[DLPNO-CCSD(T)/CBS//B3LYP-D4 plus ωB97M-V/SMD solvation] splitting of SiF3-OSiH3 (SiO2 model cluster) at the Si–O bond by H2O2 (its O–O bond remaining unbroken) under aqueous conditions, microsolvated by 3 extra waters, 1 mol/L etchant, associative route (remark: this method missed its lab check): relative Gibbs energy of the pre-reactive complex (25 °C, separated reactants as zero) = 34.9 kJ mol⁻¹, relative Gibbs energy of TS1 (Si-O formation, 25 °C, separated reactants taken as zero) = 45.0 kJ mol⁻¹, ΔG of the first intermediate (adduct) vs. separated reactants at 25 °C = 31.9 kJ mol⁻¹, Gibbs free energy of the second transition state (H transfer) relative to the separated reactants at 25 °C = 48.6 kJ mol⁻¹, G(INT2, adduct) − G(separated reactants) at 25 °C = 38.7 kJ mol⁻¹, Gibbs free energy of TS3 (Si–O bond formation with H transfer) relative to the separated reactants at 25 °C = 73.6 kJ mol⁻¹
[ωB97M-V/SMD//B3LYP-D4] joint attack of aqueous H3PO4 and H3O⁺ on cluster-modeled low-k organosilicate (Si(CH3)(OH)2-OSiH3) with Si-O bond rupture, 3 extra explicit H2O, [preassociated etchant] = 1 M, associative mechanism (remark: this method missed its lab check): relative Gibbs energy of the pre-reactive complex (25 °C, separated reactants as zero) = 21.6 kJ mol⁻¹, Gibbs free energy difference ΔG at 25 °C of transition state 1 (Si-O formation accompanied by H transfer) with respect to the sum of the isolated reactants = 81.7 kJ mol⁻¹, G_rel of the intermediate (adduct, 25 °C, separated reactants as reference) = 77.6 kJ mol⁻¹, Gibbs free energy of TS2 (Si–O bond cleavage with H transfer) relative to the separated reactants at 25 °C = 83.4 kJ mol⁻¹, ΔGPC relative to isolated reactants (T = 25 °C) = 40.7 kJ mol⁻¹
[ωB97M-V/C-PCM//B3LYP-D4] Ge-Ge bond-breaking attack of NH2O⁻(aq) on the GeH2(OH)-GeH3 cluster model of germanium, microsolvated by 3 extra waters, 1 mol/L etchant, associative route (remark: this method missed its lab check): relative Gibbs energy of the pre-reactive complex (25 °C, separated reactants as zero) = -3.8 kJ mol⁻¹, ΔG of the first intermediate (adduct) vs. separated reactants at 25 °C = 3.7 kJ mol⁻¹, G_rel of the second TS (Ge–Ge bond rupture, 25 °C, zero at the isolated reactants) = 45.8 kJ mol⁻¹, relative free energy of the bond-cleaved second intermediate bearing a new group on its center (25 °C, sum of isolated reactants set to zero) = 35.0 kJ mol⁻¹, G_rel of the 3rd TS (H transfer, T = 25 °C, zero at separated reactants) = 60.0 kJ mol⁻¹, ΔGPC relative to isolated reactants (T = 25 °C) = 6.0 kJ mol⁻¹
[PBE0-D3(BJ)/SMD//B3LYP-D4] the aqueous cleavage of the Sn-O bond of Sn(OH)3-OZn(OH)(H2O)2 (a cluster model of an oxide of In, Ga, Zn or Sn, such as IGZO or ITO) by oxalic acid, 3 further explicit waters, etchant at 1 mol/L, a path on which the metal first binds the new group (remark: this method missed its lab check; includes the metal's uptake of water; the metal may hold too few waters; forms with a further bridge, which can be much lower, were left out): relative Gibbs energy of the pre-reactive complex (25 °C, separated reactants as zero) = -121.1 kJ mol⁻¹, relative Gibbs energy of TS1 (Sn-O formation, 25 °C, separated reactants taken as zero) = -110.7 kJ mol⁻¹, ΔG(INT1) at 25 °C relative to separated reactants (scissile bond intact, incoming non-water ligand coordinated to the metal) = -134.4 kJ mol⁻¹, ΔG_TS2 relative to the free reactants (Sn-O bond forming, T = 25 °C) = -116.7 kJ mol⁻¹, relative free energy of the bond-intact second intermediate bearing a new non-aqua ligand on the metal (25 °C, sum of isolated reactants set to zero) = -176.7 kJ mol⁻¹, Gibbs energy of the third transition state relative to the separated reactants (Sn-O forms, Sn-O breaks and H transfer, 25 °C) = -92.0 kJ/mol
[PBE0-D3(BJ)/SMD//B3LYP-D4] aqueous cleavage of the Ge-Ge bond of GeH3-GeH3 (a cluster model of germanium) by F⁻ with NH4⁺, extra explicit H2O: 3, etchant: 1 mol/L, preassociated, pathway: direct, no adduct (remark: this method missed its lab check): relative Gibbs energy of the pre-reactive complex (25 °C, separated reactants as zero) = 27.0 kJ mol⁻¹, relative Gibbs free energy of INT1 vs. separated reactants (bond cleaved, new group bound to the central atom, 25 °C) = 136.1 kJ mol⁻¹, relative free energy of the bond-cleaved second intermediate bearing a new group on its center (25 °C, sum of isolated reactants set to zero) = 141.6 kJ mol⁻¹, G_rel of the 3rd TS (H transfer, T = 25 °C, zero at separated reactants) = 151.1 kJ mol⁻¹, ΔGPC relative to isolated reactants (T = 25 °C) = 73.8 kJ mol⁻¹
[ωB97M-V/SMD//B3LYP-D4] H2O2-induced Hf–N bond breaking without O–O dissociation at an oxidized hafnium nitride surface in water (cluster model: HfF3-NH2), explicit solvation by 3 further H2O, 1 mol dm⁻³ etchant, mechanism in which the metal first coordinates the new ligand (remark: this method missed its lab check; includes the metal's uptake of water; the metal may hold too few waters): relative Gibbs energy of the pre-reactive complex (25 °C, separated reactants as zero) = -151.4 kJ mol⁻¹, relative Gibbs energy of TS1 (Hf-O formation, 25 °C, separated reactants taken as zero) = -128.4 kJ mol⁻¹, ΔG(INT1) at 25 °C relative to separated reactants (scissile bond intact, incoming non-water ligand coordinated to the metal) = -136.8 kJ mol⁻¹, TS2 free energy vs. free reactants (3 H transfers, 25 °C) = -121.4 kJ mol⁻¹, relative free energy of the bond-intact second intermediate bearing a new non-aqua ligand on the metal (25 °C, sum of isolated reactants set to zero) = -164.5 kJ mol⁻¹, ΔG‡ for Hf-N cleavage with H transfer via TS3 measured from the separated reactants at 25 °C = -122.2 kJ mol⁻¹
[LC-ωPBE-D3(BJ)/SMD//B3LYP-D4] the aqueous cleavage of the Si-O bond of Si(NH2)(OH)2-OSiH3 (a cluster model of silicon oxynitride) by two HF, 3 further explicit waters, etchant at 1 mol/L, its parts already together, associative path (remark: this method missed its lab check): relative Gibbs energy of the pre-reactive complex (25 °C, separated reactants as zero) = -6.0 kJ mol⁻¹, Gibbs free energy of the first transition state (Si-F bond formation and 2 H transfers) relative to the separated reactants at 25 °C = 10.9 kJ mol⁻¹, ΔG of the first intermediate (adduct) vs. separated reactants at 25 °C = -38.5 kJ mol⁻¹, ΔG(TS2) vs. separated reactants (Si–F formation, 3 H transfers, 25 °C) = 4.1 kJ mol⁻¹, G(INT2, adduct) − G(separated reactants) at 25 °C = -40.0 kJ mol⁻¹, Gibbs free energy of TS3 (3 H transfers) relative to the separated reactants at 25 °C = -16.9 kJ mol⁻¹
[ωB97M-V/SMD//B3LYP-D4] aqueous-phase rupture of the Sn–O linkage by H3PO4 in a tin-oxo photoresist modeled as the cluster Sn(OH)3-OSn(OH)2CH3, explicit solvation by 3 further H2O, 1 mol dm⁻³ etchant, mechanism in which the metal first coordinates the new ligand (remark: this method missed its lab check; includes the metal's uptake of water; the metal may hold too few waters; forms with a further bridge, which can be much lower, were left out): relative Gibbs energy of the pre-reactive complex (25 °C, separated reactants as zero) = -61.4 kJ mol⁻¹, relative Gibbs energy of TS1 (Sn-O formation, 25 °C, separated reactants taken as zero) = -34.9 kJ mol⁻¹, ΔGPC relative to isolated reactants (T = 25 °C) = -80.8 kJ mol⁻¹
[r2SCAN-D4/SMD//B3LYP-D4] aqueous cleavage of the Zn-O bond of Zn(OH)(H2O)2-OIn(OH)2(H2O) (a cluster model of an oxide of In, Ga, Zn or Sn, such as IGZO or ITO) by water, hydrolyzed in pure water, 3 more waters included explicitly (remark: this method missed its lab check; includes the metal's uptake of water; the metal may hold too few waters; forms with a further bridge, which can be much lower, were left out): relative Gibbs energy of the pre-reactive complex (25 °C, separated reactants as zero) = -32.9 kJ mol⁻¹, activation free energy ΔG‡ for breaking the Zn-O bond at 25 °C (referenced to infinitely separated reactants) = 5.3 kJ mol⁻¹, ΔGPC relative to isolated reactants (T = 25 °C) = -10.5 kJ mol⁻¹
[r2SCAN-D4/SMD//B3LYP-D4] Si–N bond-breaking reaction between OH⁻ and a cluster mimicking silicon nitride (Si(NH2)3-NH2) under aqueous conditions, microsolvated by 6 extra waters, 1 mol/L etchant, associative route (remark: this method missed its lab check): relative Gibbs energy of the pre-reactive complex (25 °C, separated reactants as zero) = 11.1 kJ mol⁻¹, relative Gibbs energy of TS1 (Si-O formation, 25 °C, separated reactants taken as zero) = 49.8 kJ mol⁻¹, ΔG of the first intermediate (adduct) vs. separated reactants at 25 °C = 21.2 kJ mol⁻¹, G(INT2, adduct) − G(separated reactants) at 25 °C = -6.1 kJ mol⁻¹, G(INT3, adduct) − G(separated reactants) at 25 °C = 0.5 kJ mol⁻¹, ΔGPC relative to isolated reactants (T = 25 °C) = -55.7 kJ mol⁻¹
[PBE0-D3(BJ)/SMD//B3LYP-D4] aqueous Si(OH)F2-OSiH3 + OH⁻ reaction (Si–O cleavage, SiO2 cluster model), microsolvated by 4 extra waters, 1 mol/L etchant, associative route (remark: this method missed its lab check): relative Gibbs energy of the pre-reactive complex (25 °C, separated reactants as zero) = -41.2 kJ mol⁻¹, Gibbs free energy difference ΔG at 25 °C of transition state 1 (Si-O formation accompanied by H transfer) with respect to the sum of the isolated reactants = 13.1 kJ mol⁻¹, ΔG of the first intermediate (adduct) vs. separated reactants at 25 °C = 11.2 kJ mol⁻¹, G(INT2, adduct) − G(separated reactants) at 25 °C = -49.5 kJ mol⁻¹, Gibbs free energy of TS3 (Si-O bond cleavage) relative to the separated reactants at 25 °C = 7.0 kJ mol⁻¹, ΔGPC relative to isolated reactants (T = 25 °C) = -35.3 kJ mol⁻¹
[PBE0-D3(BJ)/SMD//B3LYP-D4] the aqueous cleavage of the Al-As bond of Al(OH)2(H2O)-AsH2 (a cluster model of AlAs) by OH⁻, 3 further explicit waters, etchant at 1 mol/L, hydrolysis (remark: this method missed its lab check; includes the metal's uptake of water; the metal may hold too few waters): relative Gibbs energy of the pre-reactive complex (25 °C, separated reactants as zero) = -64.1 kJ mol⁻¹, Gibbs energy of TS-1 relative to the free reactants, Al-As breaks, at 25 °C = -39.7 kJ mol⁻¹, relative Gibbs energy of the intermediate with respect to the separated reactants, with the bond broken and no new group other than water on the metal, at 25 °C = -57.2 kJ mol⁻¹, ΔGPC relative to isolated reactants (T = 25 °C) = -119.7 kJ mol⁻¹
[ωB97M-V/SMD//B3LYP-D4] aqueous cleavage of the Si-O bond of Si(OH)3-OB(OH)3⁻ (a cluster model of borosilicate glass) by F⁻ with NH4⁺, 3 extra explicit H2O, [preassociated etchant] = 1 M, associative mechanism (remark: this method missed its lab check): relative Gibbs energy of the pre-reactive complex (25 °C, separated reactants as zero) = 3.6 kJ mol⁻¹, relative Gibbs energy of TS1 (Si-F formation, 25 °C, separated reactants taken as zero) = 44.1 kJ mol⁻¹, ΔG of the first intermediate (adduct) vs. separated reactants at 25 °C = 35.2 kJ mol⁻¹, G(INT2, adduct) − G(separated reactants) at 25 °C = 36.0 kJ mol⁻¹, Gibbs free energy of TS3 (Si-O bond cleavage) relative to the separated reactants at 25 °C = 42.9 kJ mol⁻¹, ΔGPC relative to isolated reactants (T = 25 °C) = 30.8 kJ mol⁻¹
[ωB97M-V/C-PCM//B3LYP-D4] Si–N bond-breaking reaction between H2F3⁻ and a cluster mimicking silicon nitride (Si(NH2)(OH)2-N(SiH3)2) under aqueous conditions, microsolvated by 3 extra waters, 1 mol/L etchant, associative route (remark: this method missed its lab check): relative Gibbs energy of the pre-reactive complex (25 °C, separated reactants as zero) = 9.6 kJ mol⁻¹, relative Gibbs energy of TS1 (Si-F formation, 25 °C, separated reactants taken as zero) = 27.2 kJ mol⁻¹, ΔG of the first intermediate (adduct) vs. separated reactants at 25 °C = -17.5 kJ mol⁻¹, free energy of the Si–F bond-forming/H-transfer transition state TS2 at 25 °C relative to the reactants at infinite separation = 14.5 kJ mol⁻¹, G(INT2, adduct) − G(separated reactants) at 25 °C = -14.1 kJ mol⁻¹, Gibbs free energy of TS3 (2 H transfers) relative to the separated reactants at 25 °C = 10.2 kJ mol⁻¹
[LC-ωPBE-D3(BJ)/SMD//B3LYP-D4] Ge–Ge bond breaking in GeH(GeH3)2–GeH3 by hydrolysis under acid (H3O⁺) in aqueous medium, a molecular model of germanium, dissociative reaction path, 1 M etchant, 3 added explicit waters (remark: this method missed its lab check): relative Gibbs energy of the pre-reactive complex (25 °C, separated reactants as zero) = 29.8 kJ mol⁻¹, Gibbs energy of the first transition state relative to the separated reactants (Ge-Ge breaks and H transfer, 25 °C) = 197.1 kJ/mol, free-energy change at 25 °C from the separated reactants to the intermediate with the bond broken and the site left vacant = 145.1 kJ mol⁻¹, ΔGPC relative to isolated reactants (T = 25 °C) = 53.1 kJ mol⁻¹
[PBE0-D3(BJ)/SMD//B3LYP-D4] breaking of the germanium–germanium bond in Ge(GeH3)3-GeH3 (a molecular model of germanium) by the OH⁻ anion with the N(CH3)4⁺ cation in water, extra explicit H2O: 3, etchant: 1 mol/L, preassociated, pathway: direct, no adduct (remark: this method missed its lab check): relative Gibbs energy of the pre-reactive complex (25 °C, separated reactants as zero) = 19.4 kJ mol⁻¹, relative Gibbs energy ΔG of the intermediate (bond cleaved, incoming group bound to the central atom, 25 °C, separated reactants as zero) = 89.3 kJ mol⁻¹, Gibbs free energy of the second transition state (H transfer) relative to the separated reactants at 25 °C = 106.8 kJ mol⁻¹, ΔGPC relative to isolated reactants (T = 25 °C) = 50.9 kJ mol⁻¹
[PBE0-D3(BJ)/SMD//B3LYP-D4] the aqueous cleavage of the Ti-O bond of Ti(OH)3-OTi(OH)3 (a cluster model of TiO2) by acid hydrolysis with H3O⁺, 4 further explicit waters, etchant at 1 mol/L, hydrolysis (remark: this method missed its lab check; includes the metal's uptake of water; the metal may hold too few waters; forms with a further bridge, which can be much lower, were left out): relative Gibbs energy of the pre-reactive complex (25 °C, separated reactants as zero) = -17.0 kJ mol⁻¹, activation free energy ΔG‡ for breaking the Ti-O bond at 25 °C (referenced to infinitely separated reactants) = 39.5 kJ mol⁻¹, ΔGPC relative to isolated reactants (T = 25 °C) = 26.6 kJ mol⁻¹
[ωB97M-V/SMD//B3LYP-D4] aqueous-phase Zr–N bond scission by F⁻ in the model cluster ZrF3-NH2 for the oxidised surface of zirconium nitride, explicit solvation by 3 further H2O, 1 mol dm⁻³ etchant, mechanism in which the metal first coordinates the new ligand (remark: this method missed its lab check; includes the metal's uptake of water; the metal may hold too few waters): relative Gibbs energy of the pre-reactive complex (25 °C, separated reactants as zero) = -129.6 kJ mol⁻¹, relative Gibbs energy of TS1 (Zr-F formation, 25 °C, separated reactants taken as zero) = -105.1 kJ mol⁻¹, free energy at 25 °C of the intermediate with the bond unbroken and a new non-aqua ligand on the metal centre, relative to the isolated reactants = -173.6 kJ mol⁻¹, Gibbs free energy change ΔG on going from the separated reactants to the second TS (Zr–N scission) at 25 °C = -125.9 kJ mol⁻¹, ΔGPC relative to isolated reactants (T = 25 °C) = -163.6 kJ mol⁻¹
[r2SCAN-D4/SMD//B3LYP-D4] aqueous GeH2(SiH3)-SiH3 + HF2⁻ reaction (Ge–Si cleavage, SiGe cluster model), no further explicit waters, etchant at 1 mol/L, direct path with no adduct (remark: this method missed its lab check; with so few waters the separated reactants lie too high, so the etchant seems too reactive): relative Gibbs energy of the pre-reactive complex (25 °C, separated reactants as zero) = 23.7 kJ mol⁻¹, Gibbs energy of the transition state relative to the separated reactants (2 Ge-F bonds form, Ge-Si breaks and H transfer, 25 °C) = 137.7 kJ/mol, ΔGPC relative to isolated reactants (T = 25 °C) = 25.0 kJ mol⁻¹
[PBE0-D3(BJ)/SMD//B3LYP-D4] cleavage of the Zr–O bond of the zirconium silicate cluster model ZrF3-OSi(OH)3 by OH⁻ in water, extra explicit H2O: 3, etchant: 1 mol/L, reaction type: hydrolysis (remark: this method missed its lab check; includes the metal's uptake of water; the metal may hold too few waters; forms with a further bridge, which can be much lower, were left out): relative Gibbs energy of the pre-reactive complex (25 °C, separated reactants as zero) = -113.0 kJ mol⁻¹, activation free energy ΔG‡ for breaking the Zr-O bond at 25 °C (referenced to infinitely separated reactants) = -73.0 kJ mol⁻¹, ΔGPC relative to isolated reactants (T = 25 °C) = -91.8 kJ mol⁻¹
[r2SCAN-D4/SMD//B3LYP-D4] hydrolysis of the Si–F bond of Si(OH)3-F in water, microsolvated with 1 extra H2O, in neat H2O, associative (via adduct) (remark: this method missed its lab check): relative Gibbs energy of the pre-reactive complex (25 °C, separated reactants as zero) = 4.2 kJ mol⁻¹, G_rel of the intermediate (adduct, 25 °C, separated reactants as reference) = 32.3 kJ mol⁻¹, ΔG(separated reactants → TS2) for Si–F bond cleavage with 2 transfers of H at 25 °C = 86.7 kJ mol⁻¹, ΔGPC relative to isolated reactants (T = 25 °C) = 30.3 kJ mol⁻¹
[ωB97M-V/C-PCM//B3LYP-D4] the aqueous cleavage of the Si-N bond of Si(NHSiH3)F2-NHSiH3 (a cluster model of silicon nitride) by F⁻ with NH4⁺, 3 further explicit waters, etchant at 1 mol/L, its parts already together, associative path (remark: this method missed its lab check): relative Gibbs energy of the pre-reactive complex (25 °C, separated reactants as zero) = 25.7 kJ mol⁻¹, relative Gibbs energy of TS1 (Si-F formation, 25 °C, separated reactants taken as zero) = 36.0 kJ mol⁻¹, ΔG of the first intermediate (adduct) vs. separated reactants at 25 °C = -12.9 kJ mol⁻¹, Gibbs free energy of the second transition state (H transfer) relative to the separated reactants at 25 °C = 25.1 kJ mol⁻¹, G(INT2, adduct) − G(separated reactants) at 25 °C = 8.6 kJ mol⁻¹, Gibbs free energy of TS3 (Si-O bond formation) relative to the separated reactants at 25 °C = 38.6 kJ mol⁻¹
[LC-ωPBE-D3(BJ)/SMD//B3LYP-D4] aqueous cleavage of the Si-O bond of Si(OSiH3)2(O⁻)-OSiH3 (a cluster model of SiO2 in an alkali) by F⁻, microsolvated by 3 extra waters, 1 mol/L etchant, associative route (remark: this method missed its lab check; continuum solvation is poor at so high a charge): relative Gibbs energy of the pre-reactive complex (25 °C, separated reactants as zero) = 28.3 kJ mol⁻¹, relative Gibbs energy of TS1 (Si-F formation, 25 °C, separated reactants taken as zero) = 76.0 kJ mol⁻¹, G_rel of the intermediate (adduct, 25 °C, separated reactants as reference) = 54.1 kJ mol⁻¹, ΔGPC relative to isolated reactants (T = 25 °C) = 55.3 kJ mol⁻¹
[PBE0-D3(BJ)/SMD//B3LYP-D4] the aqueous oxidation of the Si-Si bond of SiH2-SiH2 in the ring SiH2(SiH2)5 (a cluster model of amorphous silicon) by peracetic acid, 3 further explicit waters, etchant at 1 mol/L, one-step oxidation (remark: this method missed its lab check): relative Gibbs energy of the pre-reactive complex (25 °C, separated reactants as zero) = 31.3 kJ mol⁻¹, Gibbs energy barrier ΔG‡ from separated reactants, Si-Si and O-O rupture with 2 Si-O bonds formed and 4 H transfers, 25 °C = 104.5 kJ mol⁻¹, ΔGPC relative to isolated reactants (T = 25 °C) = -433.3 kJ mol⁻¹